[RPBE ΔSCF on r²SCAN+rVV10 geometries] clean (0001) surface of ruthenium, surface Ru atom (bonded to 9 Ru, and to N of the adsorbate; 0.1 Å above the adsorbate-free surface's top heavy atom; one of 3 alike) beside the adsorbed product of the step Ti(NMe2)3* → Ti(NMe2)2* + NMe2* (earlier: Ti(NMe2)4 dissociates at its bond to NMe2), coverage 0.99 per nm² (remark: its lab check passed, but had no case like this; the product may have lower forms): Ru 3d5/2 binding energy (referenced to the Fermi level, calibrated to one measured line) = 279.84 eV, ΔEB(Ru 3d5/2) relative to the substrate line = -0.16 eV
[r²SCAN ΔSCF on r²SCAN+rVV10 geometries] bare RuAl(110), surface Ru atom (bonded to H, 6 Al and 4 Ru; level with the adsorbate-free surface's top heavy atom) beside reacted SiH2I2 (split into SiH (on Ru), H (on Ru), I (on Ru) and I (on Al and Ru)), coverage 1.00 per nm² (remark: its lab check passed, but had no case like this; its calibration, in a metal, may not carry over; other products may be lower): Ru 3d5/2 binding energy (referenced to the Fermi level, calibrated to one measured line) = 278.58 eV